Q: What does HISS give for Si4Se3S (space group C2) (remark: doubtful: it includes the strain energy of another functional's geometry)?
A: The energy of mixing from SiS and SiSe in the C2/m structure is 0.579 meV/atom.